DFT results

[optB88-vdW] SrZn3Sb3 (space group R-3), neutral Sr vacancy, 28-atom cell, from the pure elements (remark: doubtful: it includes the strain energy of another functional's geometry): E_f = 3.13 eV
[DFT (PBEsol)] tetragonal Sc2MoGa5 (space group I4mm), neutral Mo vacancy defect, 32-atom cell, chemical potentials of the pure elements: E_f = 1.00 eV
[hybrid DFT (HSE06)] orthorhombic Al4As3Sb (space group Amm2), neutral Al vacancy defect (site 2 of 5), 48-atom cell, chemical potentials of the pure elements (remark: doubtful: it includes the strain energy of another functional's geometry): E_f = 3.75 eV
[DFT (LDA)] monoclinic Mg2CdSn3O6 (space group Cm), neutral O vacancy defect (site 3 of 3), 48-atom cell, chemical potentials of the pure elements (remark: doubtful: it includes the strain energy of another functional's geometry): E_f = 4.42 eV
[r2SCAN+D3(BJ)] WSSe (space group Pmma), neutral Se interstitial, 24-atom cell, from the pure elements (remark: doubtful: the cells may differ in a second way, such as a distortion that only some of them made, so their differences needn't come from the stated change): E_f = 3.00 eV
[DFT (r2SCAN)] rhombohedral B5PAs3Sb (space group R3m), neutral B vacancy defect (next to 1 As and 3 Sb), 40-atom cell, chemical potentials of the pure elements: E_f = 0.36 eV
[PET-MAD-S 1.6 (machine-learned potential)] trigonal Ca3Cu2Zn2P4 (space group P-3m1), neutral Ca vacancy defect (next to 6 Cu and 6 P), 33-atom cell, chemical potentials of the pure elements: E_f = 3.85 eV
[DFT (PBEsol)] cubic ScMnFe4 (space group F-43m), neutral Mn vacancy defect, 24-atom cell, chemical potentials of the pure elements: E_f = 2.58 eV
[DFT (LDA)] monoclinic Sn3Si2 (space group Cm), neutral Si vacancy defect (site 2 of 4), Si-rich environment, 30 atoms per supercell: E_f = 1.81 eV
[hybrid DFT (HSE06)] tetragonal ScPtAg (space group P4/nmm), neutral Ag vacancy defect, 24-atom cell, chemical potentials of the pure elements (remark: doubtful: it includes the strain energy of another functional's geometry): E_f = 1.20 eV
[r2SCAN+rVV10] orthorhombic NbW2ReSe8 (space group Imm2), neutral F interstitial defect, 24-atom cell, chemical potentials of the pure elements: E_f = -0.21 eV
[DFT (r2SCAN)] TiMnO4 (space group P21/c), neutral O vacancy (next to 1 Mn and 2 Ti), 36-atom cell, from the pure elements: E_f = 3.68 eV
[PET-OMat-S (machine-learned potential)] trigonal Ru3RhPt2 (space group P3m1), neutral Rh vacancy defect, 54-atom cell, chemical potentials of the pure elements: E_f = 1.71 eV
[MACE-MPA-0 (machine-learned potential)] trigonal Ti3FeS6 (space group P-31c), neutral Fe interstitial, 40-atom cell, chemical potentials of the pure elements: E_f = 0.43 eV
[optPBE-vdW] tetragonal Ca8Pt5Au (space group I-4), neutral Pt vacancy defect (site 1 of 2), 28-atom cell, chemical potentials of the pure elements (remark: doubtful: it includes the strain energy of another functional's geometry): E_f = 1.77 eV
[PET-MAD-S 1.6 (machine-learned potential)] CdZn2S2Se (space group R3m), neutral Se vacancy, 24-atom cell, from the pure elements: E_f = 1.84 eV
[DFT (PBEsol)] tetragonal Fe2Co3Pt (space group P4/mmm), neutral Pt vacancy defect, 24-atom cell, chemical potentials of the pure elements: E_f = 1.94 eV
[DFT (r2SCAN)] Y6RhIn2 (space group P-62m), neutral Y vacancy (13-fold site), 27-atom cell, from the pure elements: E_f = 1.96 eV
[optPBE-vdW] trigonal LaZrNi2Ge2 (space group P-3m1), neutral Ni-on-La antisite defect, 24-atom cell, chemical potentials of the pure elements (remark: doubtful: it includes the strain energy of another functional's geometry): E_f = 3.57 eV
[DFT (r2SCAN)] triclinic Pb3CdSn3Te7 (space group P1), neutral Cd-on-Te antisite defect (site 4 of 7), 28-atom cell, chemical potentials of the pure elements: E_f = 2.14 eV
[rVV10] orthorhombic TaWSe3Te (space group Imm2), neutral W vacancy defect, 24-atom cell, chemical potentials of the pure elements: E_f = 2.44 eV
[DFT (PBEsol)] monoclinic Mg2ScCu9 (space group C2/m), neutral Mg vacancy defect, 36-atom cell, chemical potentials of the pure elements: E_f = 1.93 eV
[PET-OMat-S (machine-learned potential)] tetragonal CaFeIrP2 (space group I-4m2), neutral Ir vacancy defect, 25-atom cell, chemical potentials of the pure elements: E_f = 0.76 eV
[MACE-MPA-0+D3(BJ) (machine-learned potential)] monoclinic HgZn7S8 (space group Cm), neutral S vacancy defect (site 3 of 8), 32-atom cell, chemical potentials of the pure elements: E_f = 3.97 eV